First-principles data

When V_Si near the interface of SiO$_{2}$ on strain-relaxed Si$_{0.25}$Ge$_{0.75}$(001) (2.4 Å deep in Si$_{0.25}$Ge$_{0.75}$ from interface 1, site coordinated by 2 Ge and 2 Si) is calculated with HISS (remark: one site in one model; includes a wider rearrangement of the stack; the same calculation in HSE06 missed its lab check), the ε(0/-1) − E$_{VBM}$, Si$_{0.25}$Ge$_{0.75}$ is 0.34 eV.